Simulation summary

crystal & system & theory & remark & result \\
\hline
Pt_i in amorphous Ta$_{50}$C$_{25}$N$_{25}$ & optimized from starting points in the largest free-volume pockets, avg. over sites & PBEsol on r2SCAN geometries & the same calculation in r2SCAN missed its lab check; a learned potential made the glass; other atoms move most in some hops; the glass settled further at some sites; an estimate, as the glass settled further at some sites; single hops understate the barrier to diffusion & E$_{sol}$ at the TS of the minimum-barrier hop (vs. bulk Pt) 1.73 eV \\
an extra Mg atom in amorphous Pd80Si20 & relaxed from the largest voids, mean over sites & PBEsol on r2SCAN geometries & not checked against measurements; a learned potential made the glass; other atoms move most in some hops & E$_{sol}$ at the TS of the minimum-barrier hop (vs. bulk Mg) 0.08 eV \\
Be_i in amorphous Ta$_{50}$C$_{25}$N$_{25}$ & optimized from starting points in the largest free-volume pockets, avg. over sites & PBEsol on r2SCAN geometries & the same calculation in r2SCAN missed its lab check; a learned potential made the glass; the glass settled further at some sites; an estimate, as the glass settled further at some sites; single hops understate the barrier to diffusion & E$_{sol}$ at the TS of the minimum-barrier hop (vs. bulk Be) 0.92 eV \\
Re_i in amorphous TaC & optimized from starting points in the largest free-volume pockets, avg. over sites & PBEsol on r2SCAN geometries & the same calculation in r2SCAN missed its lab check; a learned potential made the glass; the glass settled further at some sites; an estimate, as the glass settled further at some sites; other atoms move most in some hops; single hops understate the barrier to diffusion & E$_{sol}$ at the TS of the minimum-barrier hop (vs. bulk Re) 1.24 eV \\
Na_i in amorphous Ta$_{36}$Si$_{14}$N$_{50}$ & optimized from starting points in the largest free-volume pockets, avg. over sites & r2SCAN & this method missed its lab check; a learned potential made the glass; the glass settled further at some sites; an estimate, as the glass settled further at some sites; other atoms move most in some hops; single hops understate the barrier to diffusion & E$_{sol}$ at the TS of the minimum-barrier hop (vs. bulk Na) 2.23 eV \\
Mg_i in amorphous NbN & optimized from starting points in the largest free-volume pockets, avg. over sites & r2SCAN & this method missed its lab check; a learned potential made the glass; an estimate, as the glass settled further at some sites; the glass settled further at some sites; single hops understate the barrier to diffusion & E$_{sol}$ at the TS of the minimum-barrier hop (vs. bulk Mg) 1.60 eV \\
Li_i in amorphous TiN & optimized from starting points in the largest free-volume pockets, avg. over sites & RPBE on r2SCAN geometries & the same calculation in r2SCAN missed its lab check; a learned potential made the glass; other atoms move most in some hops; the glass settled further at some sites; some hops end in hardly any well; an estimate, as the glass settled further at some sites; single hops understate the barrier to diffusion & E$_{sol}$ at the TS of the minimum-barrier hop (vs. bulk Li) 0.66 eV \\
La_i in amorphous Pd$_{80}$Si$_{20}$ & optimized from starting points in the largest free-volume pockets, avg. over sites & RPBE on r2SCAN geometries & not checked against measurements; a learned potential made the glass; other atoms move most in some hops & E$_{sol}$ at the TS of the minimum-barrier hop (vs. bulk La) -0.95 eV \\
W_i in amorphous TiB$_2$ & optimized from starting points in the largest free-volume pockets, avg. over sites & RPBE on r2SCAN geometries & the same calculation in r2SCAN missed its lab check; a learned potential made the glass; the glass settled further at some sites; an estimate, as the glass settled further at some sites; single hops understate the barrier to diffusion & E$_{sol}$ at the TS of the minimum-barrier hop (vs. bulk W) 2.18 eV \\
La_i in amorphous W$_{39}$Si$_{23}$N$_{38}$ & optimized from starting points in the largest free-volume pockets, avg. over sites & PBEsol on r2SCAN geometries & the same calculation in r2SCAN missed its lab check; a learned potential made the glass; the glass settled further at some sites; some hops end in hardly any well; an estimate, as the glass settled further at some sites; single hops understate the barrier to diffusion & E$_{sol}$ at the TS of the minimum-barrier hop (vs. bulk La) 1.20 eV \\
Hf_i in amorphous TiN & optimized from starting points in the largest free-volume pockets, avg. over sites & PBEsol on r2SCAN geometries & the same calculation in r2SCAN missed its lab check; a learned potential made the glass; an estimate, as the glass settled further at some sites; single hops understate the barrier to diffusion & E$_{sol}$ at the TS of the minimum-barrier hop (vs. bulk Hf) 0.16 eV \\
an extra Rh atom in amorphous W39Si23N38 & relaxed from the largest voids, mean over sites & RPBE on r2SCAN geometries & the same calculation in r2SCAN missed its lab check; a learned potential made the glass; an estimate, as the glass settled further at some sites; the glass settled further at some sites; single hops understate the barrier to diffusion & E$_{sol}$ at the TS of the minimum-barrier hop (vs. bulk Rh) 1.41 eV \\